First-principles data

Task: estimate the PET-MAD-S 1.6+D3(BJ) (machine-learned potential) result for ordered In₀.₅Al₀.₅P₀.₅As₀.₅ in Pmm2.
Answer: B0 69 GPa